Calculated properties

- Cs3F6Sb (R3, #146): r2SCAN with spin–orbit coupling valence-band spin-splitting energy 0.00 meV, spin-orbit-induced spin splitting in the conduction band 62 meV
- BaLaLiS3 (Pnma, #62): r2SCAN with spin–orbit coupling valence-band spin-splitting energy 0.00 meV, spin-splitting parameter α of the valence band 0.00 eV Å, spin-orbit-induced spin splitting in the conduction band 0.00 meV, spin-splitting parameter α of the conduction band 0.00 eV Å